Calculations on TaHS in P-3m1 with r2SCAN+rVV10 yield a field gradient Vzz (Ta) of -7.84 ×10²¹ V/m², a field gradient's asymmetry (Ta) of 0.00, a quadrupole coupling size (Ta) of 601 MHz, a highest NQR line (Ta) of 129 MHz, a field gradient Vzz (H) of -0.86 ×10²¹ V/m² and a field gradient's asymmetry (H) of 0.00. Calculations on Zr2BCl2 in R-3m with r2SCAN+rVV10 yield a width of hyperbolic range of 0.89 eV and a mean interband ε2 from 800 to 2500 nm of 1.2.